Crystal; Symmetry; Method; max. principal RI (λ = 633 nm)
HgTiO3; R3c; r2SCAN with the gap of HSE06, with independent particles; 2.67
monoclinic AuO3Ta; #12; r2SCAN with the gap of HSE06, with independent particles; 2.46
monoclinic BiO2Tl; #15; r2SCAN with the gap of HSE06, with independent particles; 2.46
orthorhombic BeTe2Zn; #29; r2SCAN with the gap of HSE06, with independent particles; 2.84
TiSnO3; I4; r2SCAN with the gap of HSE06, with independent particles; 2.42
triclinic LaN3Nb2O3Sr; #1; r2SCAN with the gap of HSE06, with independent particles; 2.91
ZnAu2O4; I41/amd; r2SCAN with the gap of HSE06, with independent particles; 2.53